crystal & case & theory & remark & length of the shortest P–N bond at the defect center [Å] \\
\hline
beta-silicon nitride & defect pair of P substituting for Si and P substituting for Si, charge state -2, C1 symmetry & PBEsol at r2SCAN's lattice & further local modes may be missing & 1.541 \\